According to r²SCAN+rVV10, RbLuS$_2$(10$\bar{1}$4) on a BaAgP(0001) substrate, coincidence cell 2 has a work of separation W$_{sep}$ of 0.571 J m-2, a minimum atom–atom distance between film and substrate of 3.22 angstrom and an interface dipole of 0.500 eV.
According to r²SCAN+rVV10, a Tl(0001) coating on Ta$_2$C(0001) has a work of separation W$_{sep}$ of 2.21 J m-2, a work of adhesion (limited to the metal's work of cohesion) of 0.938 J m-2, a contact angle (CA) of 0 deg and an interfacial spacing d of 2.52 angstrom.